Calculated properties

Task: estimate the ωB97X-D3(BJ) result for gaseous Ir(acac)2⁻ (singlet, anion of: bis(acetylacetonato)iridium).
Answer: stockholder (Hirshfeld) charge on Ir -0.07 e and Hirshfeld charge on each acetylacetonato ligand -0.46 e

Task: estimate the ωB97X-D3(BJ) result for gaseous Ir(MeCp)2 (name: bis(methylcyclopentadienyl)iridium).
Answer: stockholder (Hirshfeld) charge on Ir 0.12 e, least positive Hirshfeld charge on one methylcyclopentadienyl ligand -0.06 e, most positive Hirshfeld charge on one methylcyclopentadienyl ligand -0.05 e, Hirshfeld spin density on Ir 0.57, lowest Hirshfeld spin population on one methylcyclopentadienyl ligand 0.19 and highest Hirshfeld spin population on one methylcyclopentadienyl ligand 0.25

Q: What does ωB97X-D3(BJ) give for gaseous IrO2F⁺ (doublet, cation of: fluorodioxoiridium)?
A: The stockholder (Hirshfeld) charge on Ir is 1.02 e, the lowest Hirshfeld partial charge on any O atom is 0.00 e, the max. Hirshfeld charge on one O atom is 0.02 e, the stockholder (Hirshfeld) charge on F is -0.04 e, the Hirshfeld spin density on Ir is 0.47 and the lowest Hirshfeld spin population among the oxygen atoms is -0.01.

Q: What does ωB97X-D3(BJ) give for gaseous IrHCl3⁺ (singlet, cation of: trichlorohydridoiridium)?
A: The stockholder (Hirshfeld) charge on Ir is 0.49 e, the stockholder (Hirshfeld) charge on H is 0.10 e and the charge on each chlorine atom by Hirshfeld partitioning is 0.14 e.

Q: What does ωB97X-D3(BJ) give for gaseous IrCp(C2H4)(CO) (name: carbonyl(cyclopentadienyl)(ethylene)iridium)?
A: The stockholder (Hirshfeld) charge on Ir is 0.13 e, the Hirshfeld partial charge on the cyclopentadienyl (Cp) ligand is 0.03 e, the Hirshfeld partial charge on the coordinated ethylene is -0.10 e and the Hirshfeld charge of the carbonyl ligand is -0.06 e.

Task: estimate the ωB97X-D3(BJ) result for gaseous IrI4 (name: iridium tetraiodide).
Answer: stockholder (Hirshfeld) charge on Ir 0.10 e, lowest Hirshfeld partial charge on any I atom -0.06 e, max. Hirshfeld charge on one I atom 0.01 e, Hirshfeld spin density on Ir 0.54, lowest Hirshfeld spin population among the iodine atoms 0.07 and highest Hirshfeld atomic spin density on any I atom 0.16

Task: estimate the ωB97X-D3(BJ) result for gaseous IrOBr2⁻ (triplet, anion of: dibromooxoiridium).
Answer: stockholder (Hirshfeld) charge on Ir 0.07 e, stockholder (Hirshfeld) charge on O -0.31 e, charge on each bromine atom by Hirshfeld partitioning -0.38 e, Hirshfeld spin density on Ir 1.17, Hirshfeld spin density on O 0.69 and Hirshfeld spin density on each bromine atom 0.07

Q: What does ωB97X-D3(BJ) give for gaseous IrF3 (name: iridium trifluoride)?
A: The stockholder (Hirshfeld) charge on Ir is 0.56 e, the lowest Hirshfeld partial charge on any F atom is -0.19 e, the max. Hirshfeld charge on one F atom is -0.18 e, the Hirshfeld spin density on Ir is 1.51, the lowest Hirshfeld spin population among the fluorine atoms is 0.08 and the highest Hirshfeld atomic spin density on any F atom is 0.21.

Task: estimate the ωB97X-D3(BJ) result for gaseous IrCp(CO)(PMe3) (name: carbonyl(cyclopentadienyl)(trimethylphosphine)iridium).
Answer: stockholder (Hirshfeld) charge on Ir -0.06 e, Hirshfeld partial charge on the cyclopentadienyl (Cp) ligand -0.05 e, Hirshfeld charge of the carbonyl ligand -0.14 e and Hirshfeld charge on the trimethylphosphine ligand 0.25 e

Task: estimate the ωB97X-D3(BJ) result for gaseous Ir(OH)⁺ (quartet, cation of: hydroxoiridium).
Answer: stockholder (Hirshfeld) charge on Ir 0.92 e, Hirshfeld charge on the hydroxyl group 0.08 e, Hirshfeld spin density on Ir 2.62 and spin population (Hirshfeld) of the hydroxido ligand 0.38

Q: What does ωB97X-D3(BJ) give for gaseous IrMe(CO)3⁻ (doublet, anion of: tricarbonyl(methyl)iridium)?
A: The stockholder (Hirshfeld) charge on Ir is -0.14 e, the Hirshfeld fragment charge of the CH3 ligand is -0.26 e, the least positive Hirshfeld partial charge among the CO ligands is -0.21 e, the Hirshfeld charge of the most positive CO ligand is -0.18 e, the Hirshfeld spin density on Ir is 0.14 and the methyl Hirshfeld spin population is 0.04.

Q: What does ωB97X-D3(BJ) give for gaseous IrCp(CO)⁻ (doublet, anion of: carbonyl(cyclopentadienyl)iridium)?
A: The stockholder (Hirshfeld) charge on Ir is -0.15 e, the Hirshfeld partial charge on the cyclopentadienyl (Cp) ligand is -0.46 e, the Hirshfeld charge of the carbonyl ligand is -0.39 e, the Hirshfeld spin density on Ir is 0.71, the Hirshfeld spin on Cp is 0.15 and the Hirshfeld spin density on the CO ligand is 0.15.

Task: estimate the ωB97X-D3(BJ) result for gaseous IrCp(CO)(CNMe) (name: carbonyl(cyclopentadienyl)(methyl isocyanide)iridium).
Answer: stockholder (Hirshfeld) charge on Ir 0.01 e, Hirshfeld partial charge on the cyclopentadienyl (Cp) ligand -0.02 e, Hirshfeld charge of the carbonyl ligand -0.10 e and Hirshfeld charge on the methyl isocyanide ligand 0.11 e

Task: estimate the ωB97X-D3(BJ) result for gaseous Ir(CO)(PMe3)⁻ (singlet, anion of: carbonyl(trimethylphosphine)iridium).
Answer: stockholder (Hirshfeld) charge on Ir -0.44 e, Hirshfeld charge of the carbonyl ligand -0.41 e and Hirshfeld charge on the trimethylphosphine ligand -0.15 e

Task: estimate the ωB97X-D3(BJ) result for gaseous Ir(CO)(PH3)⁺ (singlet, cation of: carbonyl(phosphine)iridium).
Answer: stockholder (Hirshfeld) charge on Ir 0.34 e, Hirshfeld charge of the carbonyl ligand 0.13 e and Hirshfeld charge of the phosphine ligand 0.52 e

Task: estimate the ωB97X-D3(BJ) result for gaseous Ir(CO)(N2)⁻ (singlet, anion of: carbonyl(dinitrogen)iridium).
Answer: stockholder (Hirshfeld) charge on Ir -0.44 e, Hirshfeld charge of the carbonyl ligand -0.35 e and Hirshfeld charge on the dinitrogen ligand -0.22 e